Simulation summary

formula	symmetry	functional	result
RbAgCu2Cl4	I222	HSEsol	theoretical least direct gap 4.19 eV; theoretical band gap with spin-orbit coupling 3.35 eV; density 3.70 g/cm³; energy above competing phases 11 meV/atom
HgZnSe2	Pna21	hybrid DFT (HSE06)	theoretical least direct gap 1.03 eV